DFT results

PBEsol ΔSCF on r2SCAN+rVV10 geometries gives a surface Ir atom (bonded to 9 Ir, and to N of the adsorbate; 0.2 Å above the adsorbate-free surface's top heavy atom; one of 2 alike) beside intact adsorbed Hf(NMe2)4 on clean Ir(111) surface (adsorbate coverage of 0.98 per nm²) (remark: its lab check passed, but had no case like this) an Ir 4f7/2 core-electron binding energy (CEBE) from EF on a scale anchored to one measured line of 60.69 eV and an Ir 4f7/2 relative binding energy (substrate line set to zero) of -0.12 eV.